| compound | space group | system | theory | remark | result |
|---|---|---|---|---|---|
| Fe4Co3Ni3 | Pm | neutral Ni vacancy (next to 4 Co, 6 Fe and 2 Ni), 40-atom cell | DFT (r2SCAN) | doubtful: the cells may differ in a second way, such as a distortion that only some of them made, so their differences needn't come from the stated change | N(E) within ~0.4 eV of E_F 0.756 states/eV per atom; spin polarization P close to the Fermi level -66.13 %; total spin magnetic moment of the cell 74.27 μB; largest local spin magnetic moment μ_spin 2.947 μB |
| CaSb2F12 | P-1 | sheet, 2 layers | HSE06+D3 | - | cleavage energy E_cl 0.16 J/m² |
| ordered In0.4Ga0.6Sb | F222 | - | DFT (LDA) | - | N(E) within ~0.4 eV of E_F 0.419 states/eV per atom |
| 4H-SiC | - | Ti_Si (site 1 of 2), 6.25% Ti | hybrid DFT (HSE06) | - | lattice constant a 3.091 Å; lattice parameter c 10.10 Å; mean distance between the dopant and its 4 nearest neighbours 1.989 Å; relative variation of the volume per atom 1.623 % |
| Nb5W3 | Cmmm | - | HISS | - | V/N 16.9 Å^3/atom |
| MoOCl3 | P21/c | - | PBEsol+DMFT | - | largest screened d-shell local moment in the paramagnetic phase 0.922 μB; largest instantaneous d-shell magnetic moment 1.738 μB |
| Ti2SiAs3 | P-4m2 | - | DFT (r2SCAN) | - | N(E) within ~0.4 eV of E_F 0.311 states/eV per atom |
| ThPtAl | P-62m | (10-10) surface, 18.7 Å film | r2SCAN+SOC | - | work function φ 2.97 eV |